* bare Pnma-NiSi(010) (shortest cell edge along b), surface Ni atom (bonded to 4 Si, and to In of the adsorbate; level with the adsorbate-free surface's top heavy atom) beside reacted InCl3 (split into In (on Ni) and 3 × Cl (on Si)), at a coverage of 0.89/nm²: RPBE ΔSCF on r2SCAN+rVV10 geometries (remark: its lab check passed, but had no case like this; the thin slab distorts; the surface is metastable, as it has a lower form; other products may be lower) Ni 2p3/2 binding energy shift relative to the substrate peak -0.53 eV